Relaxed structures from a DFT study of interstitial H near the interface of HfO2 on GaN(0001)

They can include metastable forms and reference structures, such as a clean host or a free molecule. Learned potentials proposed many of the starting structures, and made any amorphous part.

A periodic cell (Ga75H5Hf36N75O73, net moment 1 μB), relaxed in r2SCAN:
264
Lattice="11.4785 0 0 -0.4415 11.47 0 0.3635 -0.1144 23.3649" pbc="T T T"
N 8.911 2.597 0.007
N 5.789 3.379 0.028
N 6.722 0.432 0.09
N 0.566 1.6 0.131
N 2.564 3.994 0.106
N 10.94 4.738 0.116
N 4.887 6.393 0.081
N 10.248 7.886 0.077
N 0.977 10.267 0.111
N 8.003 5.65 0.243
N 1.839 7.048 0.155
N 7.003 8.647 0.185
N 4.162 9.353 0.202
N 3.649 0.99 0.309
N 9.323 10.937 0.315
Ga 4.375 4.573 0.706
Ga 0.551 8.444 0.712
Ga 8.816 9.09 0.726
Ga 8.48 0.849 0.798
Ga 10.698 2.915 0.77
Ga 7.55 3.797 0.767
Ga 1.242 5.279 0.79
Ga 9.821 6.126 0.825
Ga 5.84 10.092 0.843
Ga 2.786 10.602 0.75
Ga 5.38 1.628 0.855
Ga 2.235 2.216 0.879
Ga 6.634 6.869 0.939
Ga 3.552 7.614 0.906
Ga -0.348 11.398 0.986
N 10.669 2.997 2.749
N 7.572 3.812 2.734
N 4.445 4.569 2.697
N 1.349 5.313 2.748
N 0.509 8.391 2.705
N 8.881 9.133 2.717
N 2.729 10.666 2.741
N 8.466 0.762 2.753
N 5.369 1.538 2.783
N 2.264 2.252 2.808
N 9.771 6.101 2.77
N 6.662 6.853 2.837
N 3.579 7.615 2.821
N 5.824 9.972 2.79
N -0.378 11.418 2.875
Ga 6.706 0.272 3.426
Ga 3.603 0.975 3.406
Ga 8.9 2.535 3.409
Ga 5.794 3.329 3.391
Ga 2.694 4.054 3.394
Ga 11.078 4.793 3.403
Ga 8.016 5.581 3.429
Ga 4.888 6.323 3.431
Ga 1.791 7.097 3.402
Ga 10.222 7.891 3.386
Ga 7.129 8.661 3.414
Ga 4.054 9.416 3.406
Ga 0.981 10.138 3.422
Ga 9.307 10.909 3.414
Ga 0.498 1.752 3.456
N 5.804 3.292 5.346
N 6.701 0.226 5.369
N 3.603 0.973 5.357
N 0.501 1.748 5.397
N 8.9 2.515 5.372
N 2.708 4.044 5.355
N 11.094 4.799 5.366
N 8.012 5.574 5.379
N 4.912 6.33 5.374
N 1.814 7.091 5.365
N 10.218 7.868 5.352
N 7.132 8.629 5.367
N 4.047 9.387 5.361
N 0.956 10.142 5.375
N 9.328 10.909 5.365
Ga 8.465 0.722 6.011
Ga 5.371 1.498 5.978
Ga 2.279 2.251 5.993
Ga 10.662 3.028 6.034
Ga 7.569 3.787 6.004
Ga 4.473 4.55 6.002
Ga 1.38 5.308 6.013
Ga 9.783 6.085 6.009
Ga 6.677 6.85 6.014
Ga 3.585 7.605 6.001
Ga 0.496 8.363 6.02
Ga 8.894 9.13 6.021
Ga 5.81 9.903 5.999
Ga 2.723 10.657 5.999
Ga 11.098 11.421 5.996
N 5.385 1.47 7.925
N 2.288 2.233 7.947
N 4.484 4.537 7.949
N 5.808 9.884 7.95
N 8.474 0.696 7.967
N 10.675 3.024 8.009
N 7.573 3.769 7.963
N 1.39 5.296 7.987
N 9.78 6.072 7.975
N 6.672 6.842 7.979
N 3.588 7.59 7.964
N 0.488 8.354 7.983
N 8.895 9.127 7.98
N 2.721 10.643 7.95
N 11.101 11.426 7.952
Ga 6.697 0.189 8.577
Ga 3.627 0.958 8.555
Ga 0.531 1.723 8.597
Ga 8.896 2.48 8.577
Ga 5.794 3.248 8.57
Ga 2.732 4.011 8.582
Ga 8.008 5.567 8.584
Ga 4.903 6.312 8.617
Ga 1.827 7.088 8.608
Ga 10.194 7.849 8.645
Ga 7.131 8.63 8.627
Ga 4.05 9.371 8.59
Ga 0.945 10.153 8.569
Ga 9.361 10.896 8.633
Ga 11.102 4.822 8.65
N 6.717 0.161 10.527
N 3.666 0.934 10.496
N 5.792 3.218 10.516
N 2.766 3.965 10.533
N 7.989 5.552 10.539
N 4.048 9.365 10.548
N 0.94 10.159 10.516
N 0.558 1.725 10.582
N 8.898 2.453 10.551
N 4.878 6.293 10.597
N 1.813 7.084 10.587
N 10.18 7.838 10.614
N 7.128 8.634 10.585
N 9.392 10.89 10.604
N 11.112 4.831 10.671
Ga 7.549 3.75 11.036
Ga 8.464 0.638 11.141
Ga 2.369 2.184 11.128
Ga 10.673 3.006 11.072
Ga 6.67 6.85 11.13
Ga 0.469 8.394 11.096
Ga 2.718 10.641 11.099
Ga 5.423 1.435 11.177
Ga 4.498 4.484 11.239
Ga 1.485 5.244 11.177
Ga 3.578 7.611 11.203
Ga 5.787 9.893 11.236
Ga 11.582 -0.054 11.257
Ga 9.705 6.08 11.314
Ga 8.883 9.123 11.347
O 10.577 2.798 12.937
O 7.515 3.659 12.904
O 2.165 5.308 12.925
H 8.85 9.215 12.903
O 2.582 10.793 12.93
O 5.488 1.137 13.011
O 2.519 2.006 13.029
O 6.441 6.852 12.985
O 0.602 8.552 12.982
O 8.363 0.575 13.059
O 4.798 4.2 13.086
O 9.22 6.18 13.108
O 3.432 7.875 13.097
O 5.695 9.873 13.11
O 0.373 0.07 13.151
Hf 1.613 6.987 13.843
Hf 8.781 2.424 13.906
Hf 0.683 2.008 13.97
Hf 3.93 0.76 14.079
Hf 6.552 5.1 14.075
Hf 5.186 8.045 14.195
Hf 1.088 10.107 14.272
Hf 6.842 11.08 14.528
Hf 3.647 4.387 14.75
O 0.001 5.933 14.667
O 4.842 6.128 14.713
O 1.6 3.57 14.907
Hf 9.492 6.087 15.016
O 6.848 8.982 15.049
O 8.874 4.085 15.07
O 7.534 1.676 15.372
O 10.297 1.882 15.368
O 2.485 6.014 15.427
O 2.711 10.713 15.367
O 3.916 2.307 15.537
O 1.395 8.291 15.478
O 5.519 0.176 15.575
O 1.312 1.006 15.57
O 7.485 6.197 15.606
O 5.721 4.07 15.714
O 11.167 10.104 15.724
O 8.44 10.81 15.889
O 4.19 8.487 16.056
Hf 0.8 4.887 16.26
O 9.728 7.839 16.267
Hf 8.056 9 16.612
Hf 11.079 0.345 16.684
Hf 5.952 2.171 16.674
Hf 9.407 3.119 16.928
O 10.187 5.078 16.872
Hf 3.979 10.428 16.904
Hf 2.956 7.187 17.033
Hf 2.412 2.186 17.131
O 2.677 4.3 17.076
Hf 0.032 8.606 17.148
O 0.265 3.212 17.271
O 4.637 5.962 17.34
O 6.073 9.874 17.289
O 7.488 3.471 17.443
Hf 6.635 5.528 17.398
O 0.767 6.559 17.483
H 5.927 8.907 17.495
O 3.514 0.549 17.826
O 6.858 7.581 17.854
O 2.109 8.992 17.86
O 1.017 0.951 18.033
O 9.895 1.454 18.036
O 10.632 10.229 18.124
O 4.412 2.78 18.196
O 6.182 0.865 18.274
O 8.434 5.93 18.672
O 8.183 9.639 18.66
Hf 3.812 4.705 18.792
Hf 10.392 5.817 18.796
O 4.362 10.038 18.963
O 2.998 6.7 19.084
O 10.602 7.794 19.075
Hf 11.56 2.315 19.23
O 5.846 4.856 19.232
O 2.034 3.184 19.298
Hf 6.407 10.646 19.27
O 10.179 3.857 19.413
Hf 4.381 1.091 19.677
Hf 7.845 7.651 19.705
Hf 2.84 8.986 19.774
Hf 9.687 10.532 19.9
O 8.391 0.223 20.439
O 11.334 0.648 20.408
O 6.416 8.952 20.445
O 2.387 10.738 20.512
O 5.617 2.517 20.694
O 5.796 0.106 20.825
O 3.863 4.732 20.944
O 1.381 7.978 20.899
O 9.055 8.769 20.926
O 1.25 5.257 20.99
O 10.011 5.993 20.955
O 2.892 1.598 21.147
O 6.88 6.486 21.133
O 4.028 7.971 21.084
O 7.985 3.527 21.199
Hf 6.149 4.437 21.157
O 11.17 9.913 21.214
O 11.624 2.925 21.264
Hf 10.866 7.887 21.303
Hf 2.107 3.453 21.452
Hf 2.66 6.492 21.465
Hf 7.182 1.431 21.562
Hf 10.011 4.036 21.602
Hf 1.405 0.003 21.652
Hf 5.768 8.045 22.098
H 8.256 5.777 22.619
H 4.001 0.971 22.657
H 9.769 10.839 22.667

A periodic cell (Ga75H5Hf36N75O73, net moment 1 μB), relaxed in HSE06:
264
Lattice="11.4785 0 0 -0.4415 11.47 0 0.3635 -0.1144 23.3649" pbc="T T T"
N 6.734 0.429 0.118
N 8.906 2.589 0.055
N 5.788 3.404 0.065
N 2.564 3.993 0.141
N 4.888 6.406 0.132
N 10.258 7.885 0.095
N 0.986 10.273 0.126
N 0.573 1.618 0.15
N 10.926 4.74 0.151
N 1.843 7.055 0.152
N 7.002 8.646 0.211
N 4.164 9.354 0.215
N 3.653 1.001 0.318
N 8 5.657 0.276
N 9.331 10.941 0.331
Ga 4.369 4.588 0.724
Ga 0.562 8.445 0.715
Ga 8.823 9.091 0.72
Ga 2.793 10.611 0.75
Ga 8.487 0.847 0.824
Ga 5.387 1.639 0.85
Ga 10.69 2.918 0.777
Ga 7.558 3.802 0.778
Ga 1.242 5.291 0.782
Ga 9.815 6.132 0.842
Ga 5.842 10.089 0.849
Ga 2.24 2.221 0.9
Ga 3.542 7.618 0.908
Ga 6.631 6.873 0.959
Ga -0.338 11.408 0.978
N 4.441 4.575 2.717
N 0.51 8.396 2.713
N 8.88 9.138 2.721
N 2.732 10.674 2.746
N 8.467 0.762 2.776
N 5.37 1.544 2.786
N 2.264 2.255 2.828
N 10.667 3.001 2.765
N 7.571 3.816 2.753
N 1.346 5.319 2.753
N 9.768 6.106 2.787
N 3.574 7.621 2.829
N 5.823 9.975 2.8
N 6.661 6.857 2.857
N -0.377 11.424 2.874
Ga 6.701 0.276 3.427
Ga 3.606 0.98 3.407
Ga 8.898 2.54 3.414
Ga 5.792 3.333 3.392
Ga 2.689 4.06 3.394
Ga 11.078 4.797 3.4
Ga 8.012 5.585 3.436
Ga 4.884 6.331 3.432
Ga 1.789 7.101 3.401
Ga 10.221 7.898 3.383
Ga 7.13 8.666 3.414
Ga 4.053 9.42 3.403
Ga 0.982 10.146 3.414
Ga 9.312 10.91 3.413
Ga 0.496 1.754 3.456
N 5.798 3.297 5.348
N 10.212 7.875 5.348
N 6.695 0.232 5.371
N 3.601 0.979 5.359
N 0.496 1.753 5.397
N 8.893 2.521 5.376
N 2.702 4.049 5.356
N 11.088 4.805 5.365
N 8.005 5.577 5.385
N 4.907 6.333 5.374
N 1.808 7.096 5.364
N 7.129 8.634 5.369
N 4.043 9.393 5.358
N 0.953 10.15 5.368
N 9.325 10.913 5.365
Ga 8.461 0.725 6.005
Ga 5.367 1.504 5.979
Ga 2.275 2.256 5.988
Ga 10.656 3.031 6.026
Ga 7.561 3.79 6.006
Ga 4.467 4.554 5.998
Ga 1.374 5.311 6.007
Ga 9.776 6.093 5.999
Ga 6.67 6.854 6.01
Ga 3.582 7.611 5.99
Ga 0.489 8.373 6.006
Ga 8.891 9.135 6.019
Ga 5.805 9.908 5.993
Ga 2.719 10.662 5.993
Ga 11.096 11.425 5.99
N 11.539 -0.04 7.942
N 5.378 1.478 7.921
N 2.282 2.238 7.94
N 4.475 4.539 7.941
N 3.588 7.593 7.945
N 5.802 9.887 7.939
N 2.714 10.647 7.939
N 8.469 0.699 7.957
N 10.665 3.024 7.992
N 7.561 3.773 7.963
N 1.379 5.299 7.974
N 9.768 6.082 7.958
N 6.663 6.842 7.971
N 0.476 8.367 7.959
N 8.891 9.13 7.974
Ga 3.62 0.961 8.549
Ga 6.691 0.193 8.565
Ga 0.525 1.727 8.587
Ga 8.887 2.483 8.566
Ga 5.779 3.255 8.578
Ga 2.726 4.016 8.58
Ga 11.081 4.826 8.622
Ga 8.001 5.571 8.578
Ga 4.893 6.311 8.612
Ga 1.818 7.103 8.57
Ga 10.193 7.853 8.64
Ga 7.124 8.631 8.615
Ga 4.042 9.374 8.578
Ga 0.938 10.158 8.564
Ga 9.358 10.902 8.625
N 6.711 0.163 10.505
N 3.657 0.937 10.481
N 8.885 2.458 10.531
N 5.768 3.225 10.524
N 2.748 3.979 10.526
N 7.979 5.554 10.526
N 1.8 7.108 10.514
N 4.036 9.364 10.527
N 0.933 10.167 10.504
N 0.549 1.733 10.561
N 11.068 4.833 10.613
N 4.866 6.285 10.584
N 10.184 7.842 10.606
N 7.119 8.627 10.564
N 9.39 10.899 10.588
Ga 7.533 3.752 11.026
Ga 8.456 0.643 11.123
Ga 2.361 2.191 11.118
Ga 10.663 3.01 11.054
Ga 1.427 5.276 11.092
Ga 6.657 6.844 11.118
Ga 0.477 8.401 11.102
Ga 2.71 10.644 11.096
Ga 5.414 1.43 11.173
Ga 3.556 7.602 11.168
Ga 5.779 9.891 11.208
Ga 11.583 -0.046 11.262
Ga 4.472 4.485 11.283
Ga 9.69 6.087 11.315
Ga 8.877 9.127 11.321
O 1.897 5.37 12.837
O 10.585 2.796 12.912
O 7.499 3.652 12.885
H 8.84 9.222 12.879
O 2.593 10.779 12.921
O 8.359 0.595 13.026
O 5.493 1.111 12.996
O 2.516 1.969 12.999
O 6.452 6.807 12.967
O 0.65 8.554 12.979
O 0.387 0.077 13.137
O 4.737 4.23 13.144
O 9.243 6.189 13.115
O 3.444 7.801 13.051
O 5.702 9.86 13.069
Hf 8.787 2.43 13.888
Hf 1.62 6.984 13.879
Hf 0.708 2.028 13.955
Hf 3.94 0.743 14.086
Hf 6.579 5.099 14.087
Hf 5.173 8.032 14.165
Hf 1.121 10.114 14.304
Hf 6.834 11.078 14.488
O 11.469 5.978 14.737
O 4.914 6.122 14.762
O 1.636 3.587 14.868
Hf 3.74 4.401 14.946
O 8.845 4.101 15.035
Hf 9.484 6.127 15.044
O 6.795 8.996 15.03
O 10.311 1.887 15.335
O 7.561 1.685 15.368
O 2.775 10.699 15.355
O 1.343 0.993 15.539
O 3.955 2.279 15.544
O 2.517 6.018 15.456
O 1.36 8.313 15.512
O 5.56 0.174 15.56
O 7.47 6.173 15.656
O 11.153 10.124 15.708
O 5.741 4.044 15.78
O 8.432 10.797 15.841
O 4.141 8.456 15.925
Hf 0.819 4.869 16.253
O 9.643 7.859 16.306
Hf 7.93 9.081 16.643
Hf 11.103 0.36 16.674
Hf 5.974 2.089 16.709
O 10.166 5.065 16.843
Hf 9.42 3.111 16.875
Hf 4.115 10.305 16.91
Hf 2.476 2.104 17.118
O 2.695 4.213 17.051
Hf 2.942 7.242 17.124
Hf -0.02 8.62 17.135
O 0.23 3.209 17.248
O 6.135 9.96 17.321
Hf 6.607 5.397 17.406
O 4.596 5.901 17.374
O 7.512 3.445 17.459
O 0.71 6.524 17.509
O 3.59 0.498 17.747
O 1.959 8.959 17.933
O 1.047 0.964 18.022
O 9.913 1.478 18.015
O 6.655 7.496 17.985
H 5.775 7.906 17.985
O 10.604 10.264 18.095
O 4.376 2.714 18.229
O 6.259 0.937 18.359
O 8.412 6.025 18.573
Hf 10.387 5.859 18.735
O 8.214 9.523 18.705
Hf 3.773 4.64 18.815
O 4.366 10.276 19.037
O 10.583 7.827 19.104
Hf 11.56 2.327 19.212
O 2.892 6.55 19.155
Hf 6.448 10.603 19.239
O 1.984 3.259 19.338
O 5.829 4.792 19.258
O 10.233 3.932 19.427
Hf 4.423 0.955 19.656
Hf 2.925 8.955 19.723
Hf 7.908 7.609 19.821
Hf 9.721 10.493 19.903
O 8.458 0.184 20.422
O 11.386 0.616 20.361
O 6.433 8.905 20.447
O 2.416 10.711 20.502
O 5.656 2.455 20.748
O 5.884 0.061 20.866
O 9.931 6.05 20.912
O 1.408 7.984 20.864
O 3.819 4.683 20.968
O 9.076 8.76 21.008
O 2.886 1.579 21.126
O 4.051 7.919 21.083
O 8.032 3.526 21.221
Hf 6.169 4.35 21.166
O 1.152 5.235 21.17
O 6.886 6.45 21.189
O 11.186 9.9 21.23
O 11.591 2.877 21.268
Hf 10.909 7.879 21.306
Hf 2.629 6.461 21.407
Hf 2.087 3.415 21.477
Hf 1.44 -0.017 21.615
Hf 7.237 1.366 21.551
Hf 10.057 4.091 21.578
Hf 5.761 8.022 22.107
H 3.994 0.994 22.669
H 8.238 5.77 22.652
H 9.773 10.848 22.685
